nickel metasilicate (NiSiO$_3$) [R$\bar{3}$] was studied in r²SCAN+U, where its minimum optical phonon frequency at q = 0 equals 205 1/cm.
Within r²SCAN+rVV10, CaMgSn2S4 [R-3m] is found to have a minimum optical phonon frequency at q = 0 of 41 1/cm, a highest Γ-point phonon frequency including LO–TO splitting of 324 1/cm and a mean wavenumber of the polar vibrational modes of 67 1/cm.
BiAsO$_3$ [Pna2$_1$] was studied in r²SCAN+D4, where its minimum optical phonon frequency at q = 0 equals 30 1/cm, its highest Γ-point phonon frequency including LO–TO splitting equals 748 1/cm and its minimum eigenvalue of the static dielectric tensor equals 11.09.
Tl$_4$BaSe$_7$ [Pmn2$_1$] was studied in r²SCAN+rVV10, where its minimum optical phonon frequency at q = 0 equals 14 1/cm and its highest Γ-point phonon frequency including LO–TO splitting equals 211 1/cm.
Within r²SCAN+U, Na$_6$Cu$_3$Ti$_2$SnO$_{12}$ [C2/m] is found to have a minimum optical phonon frequency at q = 0 of 124 1/cm.
Rh$_{11}$VO$_{18}$ [P3] was studied in r²SCAN+U, where its minimum optical phonon frequency at q = 0 equals 102 1/cm.
La$_2$YTa$_3$O$_{12}$ [C2/c] was studied in DFT-r2SCAN, where its minimum optical phonon frequency at q = 0 equals 79 1/cm, its highest Γ-point phonon frequency including LO–TO splitting equals 824 1/cm, its lowest IR-active phonon frequency equals 79 1/cm and its birefringence Δn at zero frequency equals 2.24.
Within DFT-r2SCAN, FeTi$_6$SbO$_{16}$ [C2/m] is found to have a minimum optical phonon frequency at q = 0 of -55 1/cm.
CaMgMn$_2$O$_4$ [R$\bar{3}$m] was studied in DFT-r2SCAN, where its minimum optical phonon frequency at q = 0 equals 102 1/cm.
Mg$_2$Ti$_3$O$_8$ [P$\bar{1}$] was studied in PBE0, where its minimum optical phonon frequency at q = 0 equals 101 1/cm and its highest Γ-point phonon frequency including LO–TO splitting equals 842 1/cm.
Li$_{15}$Al$_2$N$_2$ [P3m1] was studied in DFT-r2SCAN, where its minimum optical phonon frequency at q = 0 equals 8 1/cm and its highest Γ-point phonon frequency without LO–TO splitting equals 833 1/cm.
Within DFT-r2SCAN, NdGd$_3$Ge$_4$O$_{14}$ [R$\bar{3}$m] is found to have a minimum optical phonon frequency at q = 0 of 51 1/cm.
Within r²SCAN+U, BaCo(SO$_4$)$_2$ [C2/m] is found to have a minimum optical phonon frequency at q = 0 of 53 1/cm.
Within r²SCAN+rVV10, ZnIn$_3$AsSe$_4$ [P1] is found to have a minimum optical phonon frequency at q = 0 of 62 1/cm, a highest Γ-point phonon frequency including LO–TO splitting of 245 1/cm and a largest principal static dielectric constant of 11.2.
Within r²SCAN+rVV10, InGeP [Pmn2$_1$] is found to have a minimum optical phonon frequency at q = 0 of 51 1/cm, a highest Γ-point phonon frequency including LO–TO splitting of 363 1/cm and a dielectric factor 1/ε∞ − 1/ε0 in the Fröhlich coupling of 0.0122.
AcInGa [P6$_3$mc] was studied in r²SCAN+rVV10, where its minimum optical phonon frequency at q = 0 equals 45 1/cm and its highest Γ-point phonon frequency without LO–TO splitting equals 206 1/cm.